{"formula": "Ga4SiGe3Te4", "sg": "Cm", "xc": "r2SCAN+rVV10", "cell volume per atom [Å3/atom]": 27.4}
{"formula": "BiKFr2H2F4", "sg": "No. 139", "xc": "r2SCAN+D3(BJ)", "min. optical phonon freq. at Γ (imag. as negative) [cm-1]": -29.51, "orientationally averaged electronic relative permittivity εr,∞": 2.914, "direction-averaged n(0)": 1.707, "ne − no": 0.186}
{"formula": "Al3MgBa", "sg": "No. 119", "case": "[100] axis strained by +2%, remaining dimensions unchanged", "xc": "r2SCAN meta-GGA", "DOS within ~0.2 eV of EF [states/eV per atom]": 0.355, "strain-induced change in total energy [meV/atom]": 2.652, "applied uniaxial stress (σ > 0 for tension) [GPa]": 1.668}
{"formula": "ZnAgAu2", "sg": "No. 225", "case": "under 16 GPa", "xc": "r2SCAN meta-GGA", "remark": "without LO-TO splitting", "top zone-centre optical mode [cm-1]": 188}